{"compound": "breyite (CaSiO3)", "space_group": "P-1", "system": "H substituting for O (site 1 of 9), 1 in 36", "method": "DFT (PBEsol)", "substitution energy [eV]": 7.14}
{"compound": "Ir5Ti", "space_group": "Cmmm", "method": "PET-OMAD-S (machine-learned potential)", "lowest q = 0 optical phonon frequency ν_opt (minus sign if imaginary) [1/cm]": 107.5}